First-principles data

| formula | space group | case | theory | remark | result |
|---|---|---|---|---|---|
| C | Fd$\bar{3}$m | Si dopant on the C lattice site at the Shockley partial with 90° between its line and Burgers vector, Burgers vector 1/6⟨112⟩, line along ⟨110⟩, glide plane (111), core structure: glide set, with the double-period reconstruction, one defect per 10.1 Å of line | DFT-r2SCAN | this method missed its lab check in Si | binding energy to the dislocation (positive if they attract, Fermi level 0.01 eV above the valence band) 2.62 eV; binding energy to the dislocation (positive if they attract, Fermi level 3.88 eV above the valence band) 3.31 eV |
| Rh(acac)3* → Rh(acac)2* + acac* on B-precovered Rh(211) (11.2 B/nm²) | - | 1.78 nm² cell, acac: acetylacetonate | r2SCAN+rVV10//rev-vdW-DF2 | the same calculation in rev-vdW-DF2 missed its lab check on clean surfaces' barriers; the energy of spin polarization is rev-vdW-DF2's; DFT didn't follow the whole path; the slab's lower magnetic state isn't used; the clean surface's value is doubtful | energy of the transition state less that on the clean surface, both relative to the gas 0.78 eV |
| H/Si$_{0.5}$Ge$_{0.5}$(100)-(2×1) with two H per dimer, one on each atom | - | Zn atom (in C2H5Zn; bonded to C, and to Si of the surface) of the adsorbed product of the step Si-H* + ZnEt2 → Si-ZnEt* + C2H6, coverage 0.82 per nm² | r2SCAN ΔSCF on r2SCAN+rVV10 geometries | not checked against measurements; one random arrangement of the alloy; the product may have lower forms | core-level Zn 2p3/2 binding-energy shift (relative to Zn bonded to 2 C in gaseous ZnEt2) -1.34 eV; initial-state part of the Zn 2p3/2 shift (relative to Zn bonded to 2 C in gaseous ZnEt2) 0.69 eV; final-state (screening) part of the Zn 2p3/2 shift (relative to Zn bonded to 2 C in gaseous ZnEt2) -2.03 eV |
| one N guest atom on a free-standing graphene sheet with a one-ring, six-atom pore whose 6 pore-edge carbons each hold one H | - | - | r2SCAN+rVV10 | r2SCAN+rVV10 missed the one such barrier measured; bonds of the sheet break open | barrier to pass through the sheet from where it lands 0.89 eV; energy relative to the free atom (at the transition state for passing through) -0.48 eV; energy relative to ½ N2 (at the transition state for passing through) 4.29 eV; energy relative to an adatom on the pristine sheet (at the transition state for passing through) -0.03 eV |
| a-GaZnO (Ga:Zn = 1:1) | - | Zn atom (bonded to 3 O and 1 H; to 4 O without the defect; 1.90 Å from the defect) at an O vacancy holding one H (charge +1; as H on metal; the missing O was bonded to 1 Ga and 2 Zn; nearest metals Ga at 1.7 Å, Zn at 2.0 Å, Zn at 2.2 Å, Zn at 2.9 Å and Zn at 3.8 Å) | HSE06 on r2SCAN geometries | such values missed their lab check; a learned potential made the glass | quadrupole coupling C_Q of ⁶⁷Zn -28.6 MHz |
| ScF$_{3}$(100) surface at a six-coordinate site | - | reaction Sc* + F* + HCOOH(g) → Sc(HCOO)* + HF(g) at a top Sc atom (originally bonded to 6 F), 1.62 nm² cell | r2SCAN+rVV10 | not checked against measurements | reaction energy of the ligand's uptake -0.75 eV |
| bare wurtzite ZnO(10-10) | - | ordered monolayer of the phosphonic acid C11H26NO3P (R-PO(OH)2 → RPO3H* + H*, R = 11-aminoundecyl, H* on a surface anion), 3.98 molecules per nm², 2 per cell | BEEF-vdW on rev-vdW-DF2 geometries | not checked against measurements; a proton has passed between the heads, so the equation gives their average form | reaction energy per molecule (from the uncoated surface and the gas, negative if favourable) -3.27 eV |
| polar orthorhombic (Pca21) ZrO2 with La on 6.25% of the cation sites and compensating vacancies on 1.56% of the O sites | - | clamped to the polar phase's (001) plane at +3% biaxial strain, in its own lowest orientation, one quasi-random Zr30La2O63 cell | r2SCAN+rVV10 | not checked against measurements | energy relative to the polar Pca21 film -23.8 meV per formula unit |
| adsorbate-free Mo(110) | - | Cl atom (bonded to W) of intact adsorbed WOCl4, coverage 0.89 per nm² | r2SCAN ΔSCF on r2SCAN+rVV10 geometries | not checked against measurements; partly dissociated, with a bond stretched by over 18%; at best metastable, as a reacted form is lower; a charge-transfer final state, so the main line may lie higher | core-level Cl 2p3/2 binding-energy shift (relative to Cl bonded to W in gaseous WOCl4, after adding the adsorbate-free surface's work function) -3.65 eV; final-state (screening) part of the Cl 2p3/2 shift (relative to Cl bonded to W in gaseous WOCl4, after adding the adsorbate-free surface's work function) -1.95 eV |
| atomic Al adsorbed on Al-terminated RuAl(100) precovered with 14.9 Al per nm² | - | 1.07 nm² cell | rev-vdW-DF2 | this method missed its lab check on clean surfaces; the layer is metastable | formation energy (against Al(s)) -0.08 eV; change in adsorption energy from the clean surface (positive if weaker) -0.85 eV |
| a-InGaO (In:Ga = 3:1) | - | O atom (of a hydroxyl; neighbours In at 2.18 Å (which has 6 O), In at 2.20 Å (5 O), In at 2.33 Å (6 O); H at 0.971 Å; 0.97 Å from the defect) at interstitial H (charge +1; as a hydroxyl; nearest metals In at 2.7 Å, In at 2.7 Å, In at 2.8 Å, Ga at 3.1 Å and In at 3.5 Å), 1 eV broadening, energy scale calibrated to ZnO's measured peak | r2SCAN with a full core hole | not checked against measurements; a learned potential made the glass | peak cross-section of the O K-edge absorption (1st of 2 peaks) 1.62 Mb; peak cross-section of the O K-edge absorption (2nd of 2 peaks) 0.71 Mb |
| aqueous conversion of [TaO(HPO4)(OH)3(H2O)]²⁻ (distorted octahedral, singlet, ligand bound by 1 phosphoryl O, protonated at phosphoryl O) to [TaO(PO4)(OH)2(H2O)]²⁻ (octahedral, singlet, ligand bound by 2 phosphoryl O) | - | balanced by liquid water; ligand, in any protonation state: phosphate | PBE0-D3(BJ)/SMD//B3LYP-D4 with no outer waters | not checked against measurements | standard Gibbs energy change at 25 °C 5.7 kJ/mol |
| (101)-oriented alpha-cristobalite SiO$_{2}$ with 4.9 Q3 Si-OH surface sites per nm² | - | band of the bend of OH bonded to Hf (mixed with the torsion of OH bonded to Si; one mode per cell) at the reacting site after the step Hf-O-H* + HfCl4 → Hf-O-HfCl3* + HCl (earlier: HfCl4 binds at O-H and loses Cl as HCl, then H2O replaces the grafted group's Cl with OH, releasing HCl (three times)), 1.6 nm² cell | DFT-PBEsol | such values missed their lab check in r2SCAN+rVV10; the product may have lower forms | harmonic wavenumber 490 cm-1 |
| clean (110)-oriented GaAs surface | - | C atom (in C2H5; bonded to 2 H and C, and to Ga of the surface) of reacted GaEt3 (split into C4H10Ga (on As) and C2H5 (on Ga)), coverage 0.74 per nm² | PBEsol ΔSCF on r2SCAN+rVV10 geometries | its lab check passed, but had no case like this; other products may be lower | core-level C 1s binding energy (from the vacuum level of the adsorbate-free surface, calibrated to one measured line) 288.21 eV |
| oxygen vacancy near the interface between amorphous Al$_{2}$O$_{3}$ and SnO(001) | - | 7.6 Å into the SnO from interface 2, at a site bonded to 4 Sn | HSE06+D3(BJ) | one site in one model | net spin moment (charge state +1) 1 μB; shortest distance across the vacancy, Sn-Sn (charge state +1) 3.58 Å; largest Hirshfeld spin of one atom, on Sn (charge state +1) 0.23 μB |
| GaEt3 adsorbed on bare MgO(100) | - | coverage 0.71 per nm², intact | ωB97M-V//r2SCAN+rVV10 | not checked against measurements | adsorption energy (negative if bound) -1.48 eV |
| bare θ-TaN(0001), ending in Ta | - | ordered monolayer of the thiol C12H26S (R-SH → RS* + ½ H2, R = dodecyl), 5.38 molecules per nm², 2 per cell | rev-vdW-DF2 | - | number of gauche bonds in the tails 0 per cell; mean number of bonds to the surface 3 per molecule; mean bond length from the molecule's S to the surface's Ta 2.51 Å |
| a-Ta$_{2}$O$_{5}$ (4.7 OH/nm²) | - | reaction O-H* + Hf(NEtMe)4 → O-Hf(NEtMe)3* + HNEtMe (first ligand exchange), 1.27 nm² cell | r2SCAN+rVV10 | one patch of a glass that a learned potential made | length of the new Hf-O bond in the product 2.12 Å |
| diamond-cubic Ge | Fd-3m | S on Ge's site next to Sn on Ge's site, net spin 1 μB at charge +1 and 0 μB at charge 0 | HISS + one-dimensional multiphonon theory with HSE06 coupling | it has rearranged away from the named sites; one vibration describes it poorly; such values missed their lab check badly, and real capture can be far faster | direct multiphonon capture cross-section at 300 K (hole capture at charge 0) 3.8e-14 cm² |
| AlN | - | Mn dopant on an Al site (Mn$_{Al}$), charge +1, spin 3/2, about Cs symmetry, nucleus: Al with 4 N at 1.87 to 1.94 Å, 3.13 Å from the atom with the most spin | r2SCAN on HSE06 geometries | - | quadrupole coupling eQVzz/h of ²⁷Al 4.66 MHz; net spin on the atom (in its Voronoi cell) 0.007 electrons |
| amorphous indium gallium zinc oxide with an atomic ratio of In:Ga:Zn = 2:3:1 | - | H atom (neighbours Ga at 1.76 Å (which has 4 O), Zn at 1.84 Å (2 O), Ga at 1.92 Å (4 O); nearest O at 2.36 and 2.42 Å) at an O vacancy holding one H (charge -1; as H on metal; the missing O was bonded to 1 In, 2 Ga and 1 Zn; nearest metals Zn at 1.6 Å, Ga at 2.0 Å, Ga at 2.1 Å, In at 2.5 Å and Ga at 2.9 Å) | DFT-r2SCAN | such values missed their lab check, which had only other elements; a learned potential made the glass; it may ionize in a larger cell; metals trap two of the electrons, and in HSE06 such forms are almost never as stable as charge +1 | quadrupole coupling C_Q of ²H -0.040 MHz; field-gradient asymmetry η 0.29 |
| the gas-phase protolysis Ti(CH3)Cl3 + HI → Ti(CH3)Cl2I + HCl | - | - | r2SCAN-D4//ωB97X-D3(BJ) | the same calculation in ωB97M-V missed its lab check on activation energies | activation enthalpy at 298 K (from separated reactants, singlet path) 43.3 kJ/mol |
| pristine rutile GeO$_{2}$(110) | - | top Ge atom (originally bonded to 5 O) carrying 2 acac (the surface has 2 H on its O atoms), 1.43 nm² cell | r2SCAN+rVV10 | a state may be metastable; sensitive to the slab's thickness | Bader charge of the Ge atom 2.56 e; total Bader charge of the ligands -0.98 e; outward displacement of the Ge atom 3.26 Å; length of the Ge atom's shortest bond to the surface 1.76 Å; number of the Ge atom's remaining bonds to the surface 1 |
| cubic Y$_{2}$O$_{3}$ | - | Ni dopant on an Y site (Ni$_{Y}$), charge 0, spin 1/2, on the Y site with 6 O at a mean 2.28 Å, about Ci symmetry, nucleus: Ni with 4 O at 2.00 Å, part of the defect and with the most spin | PBEsol on HSE06 geometries | transition-metal guests' couplings missed their lab check; the orbital term is left out, and may be large | axial ⁶¹Ni hyperfine coupling b (A∥ = a + 2b) -62.9 MHz |
| ZnInGaO$_{4}$ | R3m | F dopant on an O site (F$_{O}$), ordered model, (1 Ga + 3 Zn)-coordinated O site, charge +1, no free-carrier scattering, 1e20 defects/cm³ | PBEsol (partly with r2SCAN force constants) + T-matrix and Boltzmann transport | the same calculation in r2SCAN missed its lab check on dopants that give free carriers; the defect's scattering is probably a little low; the real, disordered material conducts heat much less well | mean phonon-defect scattering rate (0.5 THz) 0.0097 ns⁻¹; mean phonon-defect scattering rate (1 THz) 0.29 ns⁻¹ |
| gaseous CFClBr2 | - | name: dibromochlorofluoromethane | binary-encounter-Bethe (BEB) theory on Hartree-Fock orbitals with an ωB97M-V threshold | this method missed its lab check | peak total electron-impact ionization cross section 12.6 Å² |
| ZrSi$_{2}$ | Cmcm | sodium impurity atoms dissolved, rich limits set by the pure elements or spontaneous vacancies, ignoring other compounds | RPBE on r2SCAN geometries | not checked against measurements | equilibrium activation energy of diffusion as an interstitial, from its most stable site (Zr-rich) 4.32 eV; equilibrium activation energy of diffusion as an interstitial, from its most stable site (Si-rich) 3.93 eV |
| HfF4(-111) | - | reaction Hf* + 4 F* + Al(CH3)3(g) → Hf vacancy + HfF3(CH3)(g) + AlF(CH3)2(g) at a top Hf atom (originally bonded to 6 F), 1.78 nm² cell | ωB97M-V//r2SCAN+rVV10 | r2SCAN+rVV10 missed its lab check on which materials etch | overall reaction energy per atom removed 3.04 eV |
| t-Hf$_{0.5}$Zr$_{0.5}$O$_{2}$:Eu (P42/nmc) with 12.5% Eu on the cation sublattice and 3.12% charge-compensating V_O on the O sublattice | - | stress-free, one quasi-random Hf14Zr14Eu4O62 cell | HSE06 on r2SCAN+rVV10 geometries | the same calculation in r2SCAN+rVV10 missed its lab check; the tetragonal cell is distorted, and is tetragonal only on average; nearer to cubic than to tetragonal | energy relative to the polar Pca21 phase -19.6 meV per formula unit |
| SiH$_{3}$CH$_{3}$(ads) on Mo$_{3}$Si(110) (Si-term., 7.4 CH$_{3}$/nm² preadsorbed) | - | 1.35 nm² cell | r2SCAN+rVV10//rev-vdW-DF2 | the same calculation in rev-vdW-DF2 missed its lab check on clean surfaces; the layer rearranges into a higher form than its reference, and a lower one may exist; the layer has a lower arrangement that the search missed | adsorption energy (negative if bound) -0.47 eV; change in adsorption energy from the clean surface (positive if weaker) 1.08 eV |
| monoclinic HfO$_{2}$ | P2$_{1}$/c | H-vacancy pair (H$_{i}$–V$_{Hf}$), net spin 1 μB at charge -2 and 0 μB at charge -3 | DFT-HSE06 | one charge is never the lowest (negative U); one vibration describes it poorly; such values missed their lab check | Huang Rhys factor (charge -2, from the geometry of charge -3) 31; effective phonon energy (charge -2, along the -2/-3 configuration coordinate) 33 meV; Huang Rhys factor (charge -3, from the geometry of charge -2) 44; effective phonon energy (charge -3, along the -2/-3 configuration coordinate) 35 meV; emission width at 0 K (electron capture at charge -2) 0.57 eV |
| V_O–2H complex near the SiO$_{2}$/4H-SiC(11$\bar{2}$0) interface | - | 0.6 Å into the amorphous SiO2 from interface 1 | DFT-r2SCAN | one site in one model; the passivant doesn't stay bonded at the defect; not checked against measurements | binding energy (positive if bound) relative to 2 free H atoms (charge 0 before and after) 6.00 eV; binding energy (positive if bound) relative to 2 free H atoms (Fermi level at mid-gap of 4H-SiC) 6.00 eV; binding energy (positive if bound) relative to 2 free H atoms (Fermi level at the CBM of 4H-SiC) 6.00 eV |